Computed values

Crystal & Symmetry & Theory & Calculated band gap Eg [eV] \\
\hline
tetragonal AlZn2CuTe4 & I-4 & DD-RSH-CAM with spin-orbit coupling & 2.2 \\
AgGa2AsS2 & P-4m2 & HSEsol & 1.2 \\
trigonal In3ScCu6Lu2O12 & P-31m & r2SCANh & 1.8 \\
GaAlF6 & R32 & DD-r2SCANH with spin-orbit coupling & 12.8 \\